compound  symmetry  system  theory  remark  result
NaLuTi2O6  Pmc21  (100) surface  r2SCAN meta-GGA  -  surface formation energy 1.1 J/m^2
(001) ErB2C2 surface  P4/mbm  -  RPA, on RPBE's structures  -  RPA adsorption energy of CO -2.11 eV
Cu2Zr4N  Fd-3m  -  HSE06 hybrid DFT  the magnetic order is undecided  total magnetic moment per atom 0.2 μB/atom
TiGeO4  Cmmm  -  r2SCAN meta-GGA  -  atomic volume 10 Å^3/atom